At the HSE06 ΔSCF on r2SCAN+rVV10 geometries level, a surface Zr atom (bonded to 6 O; 1.8 Å below the adsorbate-free surface's top heavy atom) beside intact adsorbed Ta(NMe2)5 on OH-terminated m-ZrO2(-111) (4.5 bridging OH nm⁻²) (coverage = 0.75/nm2) (remark: its lab check passed, but had no case like this; its calibration, in a metal, may not carry over; at best metastable, as a reacted form is lower; a bond of the surface opens; less sure, as electrons probably drifted into a level that the hole pulls down; less sure for a transition metal in a compound) shows a binding energy Eb of the zirconium 3d5/2 level with respect to the vacuum level of the surface without adsorbates (calibrated to one measured line) of 186.17 eV.

According to HSE06 ΔSCF on r2SCAN+rVV10 geometries, a Zr atom (in C9H17N2Zr; bonded to 2 N and 5 C, and to Ge of the surface) of the adsorbed product of the step ZrCp(NMe2)3 → Zr(C5H5)(NMe2)2* + NMe2* on bare Ge(100), with buckled dimers (p(2×2)) (coverage 0.78 per nm²) (remark: its lab check passed, but had no case like this; its calibration, in a metal, may not carry over; the product may have lower forms; less sure, as electrons probably drifted into a level that the hole pulls down; less sure for a transition metal in a compound) has a binding energy Eb of the zirconium 3d5/2 level with respect to the vacuum level of the surface without adsorbates (calibrated to one measured line) of 185.40 eV.